First-principles data

Task: estimate the HSE12s result for Nb2CSe2 in R-3m.
Answer: N(E) within ~0.2 eV of EF 0.186 states/eV per atom

Task: estimate the HSE06 hybrid DFT result for the (100) surface of SrAu4ZnIn in I-4m2 (3.5 Å film) (remark: doubtful).
Answer: N(E) within ~0.2 eV of EF 0.293 states/eV per atom

Task: estimate the r2SCAN+SOC result for intermetallic LaY5Bi6 (010) in C2/m (20.0 Å film).
Answer: N(E) within ~0.2 eV of EF 0.232 states/eV per atom

Task: estimate the HSE03 result for the (11-20) surface plane of BaAu3Si (barium gold silicide) in R3m (16.9 Å film) (remark: doubtful: the cells may differ in a second way, such as a distortion that only some of them made, so their differences needn't come from the stated change).
Answer: N(E) within ~0.2 eV of EF 0.321 states/eV per atom